Calculated properties

With optB88-vdW//rev-vdW-DF2, we obtain for adsorbed layer of B atoms on Pt(111) (surface cell area 1.29 nm²) a mean formation energy per adsorbate (0.8 per nm², against BH3(g) and H2(g)) of -1.81 eV and a mean formation energy per adsorbate (2.3 per nm², against BH3(g) and H2(g)) of -1.80 eV. Calculations on an adlayer of NH2 on Rh(111) (1.01 nm² cell) with r²SCAN+rVV10//rev-vdW-DF2 (remark: a forced packing, past saturation; the slab's lower magnetic state isn't used) yield a mean formation energy per adsorbate (15.9 per nm², against NH3(g) and H2(g)) of 0.86 eV. With r²SCAN+rVV10//rev-vdW-DF2, we obtain for the (110) facet of RhAl, Al/Rh-terminated, with adsorbed CH3CH(CH2)CH3 (surface cell area 1.01 nm²) (remark: not checked against measurements) a mean formation energy per adsorbate (1.0 per nm², against CH4(g) and H2(g)) of 2.52 eV, a mean formation energy per adsorbate (3.0 per nm², against CH4(g) and H2(g)) of 2.48 eV, a mean formation energy per adsorbate (4.0 per nm², against CH4(g) and H2(g)) of 2.46 eV, a mean formation energy per adsorbate (4.9 per nm², against CH4(g) and H2(g)) of 2.74 eV and a mean formation energy per adsorbate (5.9 per nm², against CH4(g) and H2(g)) of 3.25 eV. Calculations on (CH3)3CN adlayer on the Al-terminated Al3Ta (110) facet (surface cell area 1.86 nm²) with RPBE//rev-vdW-DF2 (remark: not checked against measurements; the surface itself rearranges; at best metastable in rev-vdW-DF2; lies above a mixture of thinner and denser layers in rev-vdW-DF2; may be far too high, as forms that rebuild the surface were set aside) yield a mean formation energy per adsorbate (4.8 per nm², against CH4(g), NH3(g) and H2(g)) of 5.58 eV.